Calculated properties

Compound, Space group, System, Theory, Remark, Result
ordered Ga0.25Al0.75As0.5Sb0.5, "P3m1, No. 156", -, HSE06, -, lowest optical phonon at the zone centre (negative if imaginary) 45.91 cm⁻¹
CaAl4As4Se, R3m, -, r2SCAN, -, volume 24.8 Å³ per atom
otavite (cadmium carbonate), -, pressurized to 3 GPa, PBEsol, -, shear modulus (Hill average) 36.78 GPa; Young's modulus (Hill average) 99.93 GPa; elastic constant C11 213.4 GPa; elastic constant C12 116.6 GPa; elastic constant C13 94.09 GPa
Ir-Cu-Al compound IrCuAl6, "P4/mmm, No. 123", -, MACE-MPA-0 (machine-learned potential), -, elastic constant C44 31.32 GPa; Poisson's ratio (Hill average) 0.373; longitudinal speed of sound in a polycrystal 5.405 km/s; transverse speed of sound in a polycrystal 2.433 km/s; elastic Debye temperature 335.1 K
Ga6N2P3As, "P3m1, No. 156", -, MACE-MPA-0 (machine-learned potential), -, lowest optical phonon at the zone centre (negative if imaginary) 40.43 cm⁻¹
CaPtGa6, P4/mmm, -, HSE06, doubtful: it includes the strain energy of another functional's geometry, formation energy -0.52 eV per atom
LiCdPTe4, "I-4, No. 82", -, HSE06, without LO-TO splitting, highest zone-center phonon frequency 374 cm⁻¹
Ta2WCN2, Cm, -, PBEsol, -, transverse speed of sound in a polycrystal 4.128 km/s; elastic Debye temperature 619.6 K
WSTe, R3m, -, PBEsol on HSE06 bands + SOC, -, "hole mobility at 300 K (in the basal plane) 207.4 cm²/(V s); hole mobility at 300 K (along c) 88.98 cm²/(V s); hole mobility at 300 K (in the strained plane, on average) 207.4 cm²/(V s); hole mobility at 300 K (normal to the strained plane) 88.98 cm²/(V s)"
gamma-indium monoselenide, -, [11-20] axis strained uniaxially by -0.8%, rev-vdW-DF2, -, "energy relative to the unstrained cell 0.357 meV/atom; uniaxial stress, positive in tension -0.426 GPa"
BaSBr, "Immm, No. 71", -, PBEsol, doubtful, hole mass (harmonic mean over directions) 3.036 m_e
yttrium zirconium boride YZr2B6, "P6/mmm, No. 191", -, r2SCAN+rVV10, -, formation energy -0.93 eV per atom